Simulation summary

Compound  Space group  Theory  Plasma frequency ω$_p$ along b [eV]  Plasma frequency along the c axis [eV]  ω$_p$ (maximum over directions) [eV]
strontium gallium silicide Sr$_4$GaSi$_3$  Pmm2  r²SCAN+rVV10  2.77  0.37  2.77
La$_2$TeBr$_2$  R-3m  r²SCAN+rVV10  3.70  0.18  3.70